We ran r²SCAN on diffusive transport of chlorine along the Σ3[1-10](112) symmetric tilt GB in tungsten (bcc) (remark: this method missed its lab check; metastable, as the host can rebuild around the defect) and found that its E<sub>seg</sub> relative to the most stable bulk W site (negative = bound) is -0.87 eV.